## AgZn4In (space group F-43m), neutral indium antisite on the zinc site, 24-atom cell
hybrid DFT (HSE06) results
remark: doubtful
density of states within about 0.4 eV of the Fermi energy: 0.282 states/eV per atom

## CrNi5Cu2 (space group I4/mmm), Fe substituting for Cr, 1 in 4
DFT-PBEsol results
remark: doubtful
density of states within about 0.4 eV of the Fermi energy: 1.155 states/eV per atom
spin polarisation near the Fermi level: -0.70 %
net spin magnetic moment per cell: 6.992 Bohr magnetons
maximum atom-resolved spin moment: 2.788 Bohr magnetons

## 2H-niobium(IV) sulfide
r2SCAN+D3(BJ) results
remark: doubtful: the cells may differ in a second way, such as a distortion that only some of them made, so their differences needn't come from the stated change
density of states within about 0.4 eV of the Fermi energy: 0.693 states/eV per atom

## ScPdNi4 (space group F-43m)
MS2 results
density of states within about 0.4 eV of the Fermi energy: 1.067 states/eV per atom